hydroxylated α-Al2O3(0001), with 15.3 bridging OH per nm², Al atom (in C2H6AlO3; bonded to 2 C and O, and to 2 O of the surface) of the adsorbed product of the step O-AlMe2* + O3 → O-AlMe(CH2-OOOH)* (earlier: AlMe3 monomer binds at O-H and loses Me as CH4), coverage 0.73 per nm² by HSE06 ΔSCF on r²SCAN+rVV10 geometries (remark: its lab check passed, but had no case like this; the product may have lower forms) => ΔEB(Al 2p3/2) relative to the substrate line -0.20 eV